formula & symmetry & method & result \\
\hline
orthorhombic Mg5Sn2 & Cmcm, No. 63 & DFT-r2SCAN & Sn 5s projected DOS at the Fermi level (states/eV per Sn atom) 0.022; Sn 5p projected DOS at the Fermi level (states/eV per Sn atom) 0.67 \\
orthorhombic Ag3AuZn3 & Cmmm, No. 65 & DFT-r2SCAN & Ag 4d projected DOS at the Fermi level (states/eV per Ag atom) 0.035; Au 5d projected DOS at the Fermi level (states/eV per Au atom) 0.054; Zn 3d projected DOS at the Fermi level (states/eV per Zn atom) 0.005 \\